Calculated properties

## a Si dangling bond (backed by three C) near the interface of SiO2 on the polar faces of 4H-SiC, 0.8 Å into the 4H-SiC from interface 1, the Si face, (0001), of 4H-SiC against SiO2, total charge 0, reaction: Si• + HF → Si-F + H
RPBE results
remark: one path at one site in one model; the released atom ends up bonded, not free; not checked against measurements
EIS relative to neutral DB + HF(g): 0.07 eV
final-state energy, EFS, with the bare neutral dangling bond and HF in the gas phase as the energy zero: -1.10 eV
asymptotic reaction energy (separated reactants to separated products): 0.53 eV